[r²SCAN] indium monophosphide (InP) (space group No. 216), pure shear stress on the (110) plane in the [001] direction: distance between the In-P neighbours that the load stretches most (at 0% shear strain) = 2.558 Å, distance between the In-P neighbours that the load stretches most (at 1.4% shear strain) = 2.563 Å, distance between the In-P neighbours that the load stretches most (at 3.5% shear strain) = 2.573 Å, distance between the In-P neighbours that the load stretches most (at 7% shear strain) = 2.589 Å, distance between the In-P neighbours that the load stretches most (at 10.5% shear strain) = 2.609 Å, distance between the In-P neighbours that the load stretches most (at 14% shear strain) = 2.630 Å